First-principles data

Within HSE06, ordered Ba2SrAl0.5Ga0.5O (I4/mmm) (remark: doubtful: the cell and its end members may not have kept one structure) is found to have an energy of mixing from Ba2SrAlO and Ba2SrGaO in the P4/mmm structure of 0.136 meV/atom.